First-principles data

We ran DFT-r2SCAN on CoNiPt2 (P4/mmm) and found that its largest atomic moment is 2.22 μB, its magnetisation is 0.83 T, its size of the spin polarisation at Fermi level is 59 % and its lead of parallel spins over the best other order is 49 meV per magnetic atom.

When orthorhombic Ag₄K₂O₃ (Imma) is calculated with DFT-r2SCAN, the volume is 20.9 Å³ per atom.

We ran DFT-r2SCAN on hexagonal PdCo₃ (P6₃/mmc) and found that its density is 9.89 g/cm³, its cohesive energy is 4.56 eV/atom and its states at Fermi level is 0.444 per eV per atom.

We ran r2SCANh on tetragonal TaLuO₄ (P4/nbm) and found that its formation energy is -3.52 eV per atom.

When rhombohedral LaCsTe₂ (R3̄m) is calculated with DFT-PBE, the formation energy is -1.50 eV per atom.

We ran DFT-HSE06 on orthorhombic CoTlCl₃ (Pnma) and found that its formation energy is -1.14 eV per atom.

We ran DFT-r2SCAN on tetragonal Mn₂RbAsPo (I4mm) and found that its calculated least direct gap is 1.31 eV.

We ran HSEsol on orthorhombic CuLiS (Ibam) and found that its volume is 15.1 Å³ per atom.